Computed values

At the r²SCAN+rVV10 level, ordered GeS0.25Se0.75 [#6] (ε_[010] = -2%, uniaxial) shows an a of 4.604 Å, a unit-cell parameter b of 3.680 Å, a unit cell dimension c of 10.89 Å, a density of 5.035 g/cm3, an average distance from each atom to its closest neighbor of 2.494 Å and a shortest Se nearest-neighbour distance of 2.532 Å.
According to PET-OMat-S (machine-learned potential), Pb2SSe [I41/amd] has an E_form of -0.55 eV atom⁻¹.
According to MACE-MPA-0 (machine-learned potential), Ge2RuZr2 [#127] (ε_[110] = -0.5%, uniaxial) (remark: doubtful: it relaxed to a cell whose proportions differ from the given one's by over 8%) has a total energy per atom referenced to zero strain of 0.256 meV atom⁻¹ and a uniaxial tensile stress (negative in compression) of -0.954 GPa.
At the r²SCAN level, Bi4Cd3Cu4Pb [#215] shows a cell volume per atom of 23.4 A^3/atom.